Computed values

a free-standing (100) film of 3 cation layers cut from polar orthorhombic (Pmn21) HfO2, indexed on a 3.4 × 5.1 × 3.8 Å cell, bare by one-shot HSE06 on r2SCAN+rVV10 orbitals and geometries (remark: not checked against measurements; it may have no barrier to the lower form; only metastable; the k-mesh can miss a band edge) -> ionisation energy (mean of both faces) 5.96 eV, electron affinity E_vac − EC (avg. of both sides) 1.93 eV, calculated band-gap energy (counting any surface states) 4.03 eV
slab model of the orthorhombic Pca21 ZrO2 (001) surface (free-standing, 6 cation layers), polar axis c, with 1 H2O taken up on each face and 1 × (H⁺ taken off on the positive face and H⁺ added on the negative face) per 27 Å² cell by HSE06 on r2SCAN+rVV10 geometries (remark: not checked against measurements; sensitive to the arrangement of H; the k-mesh can miss a band edge) -> ionisation energy EI on the P+ side 7.58 eV, E_vac − E_VBM at the negative polar surface 6.58 eV, electron affinity E_vac − EC on the side with positive bound polarization charge 2.37 eV, electron affinity χ of the negatively poled surface 1.36 eV, calculated band-gap energy (counting any surface states) 5.22 eV
slab model of the orthorhombic Pca21 Hf0.5Zr0.5O2 (101) surface (free-standing, 12 cation layers), polar axis c, Hf and Zr in alternate planes, 1×2 cell, with 1 × (O²⁻ added on the positive face and O²⁻ taken off on the negative face) per 74 Å² cell by one-shot HSE06 on r2SCAN+rVV10 orbitals and geometries (remark: not checked against measurements; the k-mesh can miss a band edge) -> ionisation energy EI on the P+ side 7.47 eV, E_vac − E_VBM at the negative polar surface 6.52 eV, electron affinity E_vac − EC on the side with positive bound polarization charge 2.62 eV, electron affinity χ of the negatively poled surface 1.67 eV, calculated band-gap energy (counting any surface states) 4.85 eV
slab model of the orthorhombic Pca21 Hf0.5Zr0.5O2 (100) surface (free-standing, 6 cation layers), polar axis c, Hf and Zr in alternate planes, 1×2 cell, bare, doped with 2 Y for Hf and 1 O vacancy per 51 Å² cell, dopants in the second cation layer at the face with the lower vacuum level before doping by one-shot HSE06 on r2SCAN+rVV10 orbitals and geometries (remark: not checked against measurements; the doped film is only metastable; the k-mesh can miss a band edge) -> ionisation energy (face with the higher vacuum level before doping) 8.36 eV, ionisation energy (face with the lower vacuum level before doping) 7.77 eV, electron affinity (face with the higher vacuum level before doping) 3.49 eV, electron affinity (face with the lower vacuum level before doping) 2.91 eV, calculated band-gap energy (counting any surface states) 4.87 eV
free-standing TiO2(101) thin film (rutile, P42/mnm, 6 cation layers), 2×1 cell, with 2 NH3 taken up on each face per 50 Å² cell by one-shot HSE06 on r2SCAN+rVV10 orbitals and geometries (remark: not checked against measurements; sensitive to the arrangement of H; the k-mesh can miss a band edge) -> ionisation energy (mean of both faces) 5.44 eV
freestanding (001)-oriented film of θ-phase Al2O3 (C2/m, 6 cation layers thick), indexed on a 11.8 × 2.9 × 5.6 Å cell, at -2% biaxial strain, bare by HSE06 on r2SCAN+rVV10 geometries (remark: not checked against measurements; the k-mesh can miss a band edge) -> ionisation energy (mean of both faces) 7.96 eV, electron affinity E_vac − EC (avg. of both sides) 2.59 eV, calculated band-gap energy (counting any surface states) 5.37 eV